[B3LYP-D4/C-PCM] fourth intermediate in the aqueous cleavage of the Si-N bond of Si(OH)-NH at a corner of the cage Si4(NH)6, whose other corners bear H (a cluster model of silicon nitride) by H3PO4, 3 further explicit waters, etchant at 1 mol/L, associative path; at this point: adduct: Si-N distance (bond to the leaving group) = 2.143 Å
[HSE06] gallium arsenide (GaAs), tantalum substituting for gallium (TaGa), M_tot = 1 μ_B at q = +1, M_tot = 2 μ_B at q = 0 (remark: such values missed their lab check): relaxation energy (charge +1, from the geometry of charge 0) = 0.09 eV, Huang Rhys factor (charge +1, from the geometry of charge 0) = 4.4, effective phonon energy (charge +1, along the +1/0 configuration coordinate) = 20 meV, relaxation energy (charge 0, from the geometry of charge +1) = 0.09 eV, Huang Rhys factor (charge 0, from the geometry of charge +1) = 4.3, effective phonon energy (charge 0, along the +1/0 configuration coordinate) = 20 meV
[HSE06] hydrogen interstitial (H_i) in the vicinity of the SiO₂–4H-SiC(11̄00) interface, 1.8 Å into the 4H-SiC from interface 2, bonded to 1 Si at charge +1, bonded to 1 Si at charge -1 (remark: one site in one model; includes a wider rearrangement of the stack; involves a charge that breaks a bond of the interface's own; the defect moves or rebonds away from this site; this method missed its lab check): vertical level above valence band of 4H-SiC (charge 0 to -1) = 2.72 eV, relaxation energy after the vertical transition (charge 0 to -1) = 0.69 eV, vertical level above valence band of 4H-SiC (charge -1 to 0) = 1.30 eV, relaxation energy after the vertical transition (charge -1 to 0) = 0.73 eV, mass-weighted displacement ΔQ between the charge states (0/-1) = 1.8 amu^½ Å
[optB86b-vdW] bilayer of H-WSeTe (Te-W-Se from the bottom) on H-WSeTe (Se-W-Te from the bottom) in AbA BaB stacking, bottom-up stacking notation, uppercase anions (remark: not checked against measurements): interlayer shear mode of rigid layers = 17.5 cm-1, interlayer breathing mode of rigid layers = 24.6 cm-1
[LAK ΔSCF on r2SCAN geometries] TiN(111)/m-HfO₂(001)/TiN(111) stack, O atom (bonded to 3 Hf at 2.01 to 2.12 Å; 2.4 Å from the defect's centre; 3.2 Å into the monoclinic HfO2(001) from the electrode's outer plane) at interstitial H (0.9 Å outside the electrode's outer plane) in a stack (remark: atoms' shifts narrowly missed their lab check; one small model of the interface): core-level O 1s binding-energy shift (relative to the same atom without the defect) = 0.01 eV
[r2SCAN molecular dynamics] amorphous HfO₂ slab, bare before O was replaced by 2 F at 5.0 per nm², recoil ejection of HfF5 from the surface, outward kick normal to the surface on all of HfF₅ including shared ligands, 1 Hf-F and 4 F-Hf bonds to the surface, Hf 1.87 Å below the highest atom, A = 1.19 nm², T = 0 K (remark: not checked against measurements; it probably comes clear as an ion, and the cost of making it neutral is counted; a learned potential made the glass): outward kinetic energy left to the HfF5 once it has escaped (estimated after a recoil of 13.05 eV) = 0.03 eV
[PBE0-D3(BJ)//ωB97X-D3(BJ)] gas-phase dissociative electron attachment e⁻ + CrO2H(NMe2) → CrO2(NMe2) + H⁻ (remark: not checked against measurements; the double hybrid and the other functionals disagree): thermochemical threshold energy at 0 K = 1.58 eV
[r2SCAN] HZO (HfZrO₄) in Pc, no. 7, aluminum substituting for hafnium (AlHf), polar o-phase, Hf/Zr on alternating (001) planes, q = -1, defect point group C1: mean distance from Al to 3 O neighbours (for the defect's Al, 96-site cell, one k-point) = 1.926 Å, net spin moment = 0 μB
[optB88-vdW//rev-vdW-DF2] CH₃C(C)CH₂* → CH₃C(C)CH* + H* on Al/Ru-terminated RuAl(110) (remark: the same calculation in rev-vdW-DF2 missed its lab check): activation barrier from the adsorbed reactant = 0.65 eV
[LAK with a full core hole on r2SCAN geometries] amorphous multicomponent oxide with In, Ga and Zn cations in a mole ratio of 3:1:1, O atom (neighbours In at 2.10 Å (which has 5 O), In at 2.12 Å (5 O), In at 2.16 Å (6 O)), melt-quench model no. 8, without defects, 1 eV smearing, energy calibration from the experimental ZnO peak position (remark: not checked against measurements; a learned potential made the glass): peak cross-section of the O K-edge absorption (1st of 5 peaks) = 0.85 Mb, peak cross-section of the O K-edge absorption (2nd of 5 peaks) = 0.79 Mb, peak cross-section of the O K-edge absorption (3rd of 5 peaks) = 0.63 Mb, peak cross-section of the O K-edge absorption (4th of 5 peaks) = 0.66 Mb, peak cross-section of the O K-edge absorption (5th of 5 peaks) = 0.47 Mb
[optB88-vdW on rev-vdW-DF2 geometries] unmodified iridium (111), ordered monolayer of the alcohol C8H18O (R-OH → RO* + ½ H2, R = octyl) (remark: not checked against measurements; a thicker slab probably binds a little more strongly; a small difference, which magnifies errors): reaction energy per added molecule (on going from 3.93 to 4.49 per nm², negative if favourable) = -0.6 eV, reaction energy per added molecule (on going from 4.49 to 5.24 per nm², negative if favourable) = -0.8 eV
[RPBE on rescaled r2SCAN geometries] ruthenium (Ru) in P6₃/mmc, no. 194, brittle cleavage along a (0001) sheet of Ta solutes occupying Ru lattice sites, tantalum sheet concentration 7.9/nm², equivalent to 1 in every 2 primitive planar cells, neutral supercell, split at an interlayer distance of 2.13 Å (remark: not checked against measurements): relaxed work of separation (both faces together) = 4.80 J/m²